a GaS multilayer of 4 layers with stacking sequence AbbA, CaaC, AbbA, BccB (stacking notation starts at the bottom, capitals mark anions) was studied in optB86b-vdW (remark: not checked against measurements), where its perpendicular separation of neighbouring atomic planes across the gap between layers 1 and 2 from the bottom equals 3.116 angstrom, its perpendicular separation of neighbouring atomic planes across the gap between layers 2 and 3 from the bottom equals 3.114 angstrom and its perpendicular separation of neighbouring atomic planes across the gap between layers 3 and 4 from the bottom equals 3.116 angstrom.